Computed values

Within PBE+SOC, a 2D form of GeBi2Te4 (R-3m) (1-layer-thick film) is found to have an electron affinity of 4.6 eV.

A 2D form of AlCuI4 (C2/m) (N = 3 layers) was studied in HSE06 hybrid DFT, where its electron affinity equals 4.2 eV.

The (100) face of Si4C (I-4m2) (slab thickness = 3.5 Å) was studied in r2SCAN meta-GGA, where its electron affinity equals 4.4 eV.

The (110) face of beta-cristobalite SiO2 (I-42d) (slab thickness = 10.6 Å) was studied in r2SCAN meta-GGA, where its electron affinity equals 4.1 eV. As measured, SiO2 (amorphous) has an electron affinity of 0.9 eV (300 K, approximate).

Within DFT-LDA, the (11-20) face of CuPt-ordered Ga2AsSb (slab thickness = 10.6 Å) is found to have an electron affinity of 4.5 eV.

The (110) surface of Pb5S4Se (I4/mmm) (5.9 Å film) was studied in DFT-LDA, where its electron affinity equals 3.3 eV.

A 2D form of InS was studied in HSE06 hybrid DFT, where its electron affinity equals 4.0 eV.

The (100) surface of LaBC (I4mm) (9.9 Å film) was studied in r²SCAN+SOC, where its electron affinity equals 1.7 eV.

Within HSEsol, the (100) face of TiHfO4 (I-4m2) (slab thickness = 5.8 Å) is found to have an electron affinity of 3.6 eV.

A 2D form of BN (P-6m2) (N = 3 layers) was studied in DFT-LDA, where its electron affinity equals 1.8 eV. Measurements on BN (cubic, F-43m) find an electron affinity of -0.3 eV.

Within HSE06@PBE, the (11-20) face of wurtzite ZnTe (P63mc) (slab thickness = 12.8 Å) is found to have an electron affinity of 3.0 eV. When ZnTe (cubic, F-43m) is measured, the electron affinity is 3.5 eV.

Within DFT-LDA, the (100) face of TaLiO3 (Cmcm) (slab thickness = 6.6 Å) is found to have an electron affinity of 4.0 eV.

Within PBE+D3(BJ), the (100) face of GaInP2 (Pmn21) (slab thickness = 10.0 Å) is found to have an electron affinity of 4.2 eV.

Within DFT (PBEsol), S incorporated on the Se sublattice in a sheet of Sb2SeTe2 (1-in-7 replacement) (remark: doubtful) is found to have an electron affinity of 4.3 eV.

The (001) surface of clinopyroxene MgGeO3 (C2/c) (10.3 Å film) was studied in r2SCAN meta-GGA, where its electron affinity equals 4.4 eV.

Within PBE+D4, the (100) face of SrI2 (Pnma) (slab thickness = 12.6 Å) is found to have an electron affinity of 2.4 eV.

The (100) face of In3AsSb2 (I-4m2) (slab thickness = 9.0 Å) was studied in DFT (PBEsol), where its electron affinity equals 4.0 eV.

A 2D form of MoSeTe (P63mc) (1-layer-thick film) was studied in DFT-LDA (remark: doubtful), where its electron affinity equals 3.6 eV.

The (11-20) face of AlGa2PAs2 (P3m1) (slab thickness = 4.0 Å) was studied in HSE06@PBE, where its electron affinity equals 3.4 eV.

Within DFT (PBEsol), the (11-20) face of Li3As (P6/mmm) (slab thickness = 9.0 Å) is found to have an electron affinity of 3.0 eV.

Within PBE+D3(BJ), the (010) face of AlIn2PSb2 (Cm) (slab thickness = 8.8 Å) is found to have an electron affinity of 3.9 eV.

Within HSE06@PBE, a 2D form of BiSbSeTe2 (C2/m) (N = 2 layers) is found to have an electron affinity of 4.3 eV.

A (110) surface slab of GaN (approximately 10 Å thick) was studied in r²SCAN+D3(BJ), where its electron affinity equals 4.0 eV.

Within DFT (PBEsol), the (100) face of BiAgSCl2 (Cmcm) (slab thickness = 4.0 Å) is found to have an electron affinity of 4.3 eV.

The (110) face of 3C-SiC (F-43m) (9.2 Å layer with hydrogen surface passivation) was studied in PBE+D3(BJ), where its electron affinity equals 3.1 eV.

Within PBE+D3(BJ), the (110) face of zinc blende InP (slab thickness = 4.2 Å) is found to have an electron affinity of 3.6 eV. Experiment gives it an electron affinity of 4.38 eV (single crystal, (110) face, photoelectric threshold minus gap).

The (11-20) face of InAlAsBi (R3m) (slab thickness = 6.7 Å) was studied in DFT (PBE), where its electron affinity equals 4.4 eV.

A sheet of BiSb3Te6 (Cm) (2 layers) was studied in r²SCAN+rVV10, where its electron affinity equals 4.2 eV.

The (110) face of zinc blende SnC (F-43m) (8.9 Å layer with hydrogen surface passivation) was studied in DFT-LDA, where its electron affinity equals 2.9 eV.

Within r²SCAN+rVV10, a 2D form of SnSO4 (Pnma) (1-layer-thick film) is found to have an electron affinity of 3.7 eV.

Within HSE06 hybrid DFT, a 2D form of Bi2Sb2SeTe5 is found to have an electron affinity of 4.3 eV.

Within HSE06@PBE, the (010) face of Al2GaPAs2 (Imm2) (slab thickness = 6.0 Å) is found to have an electron affinity of 4.6 eV.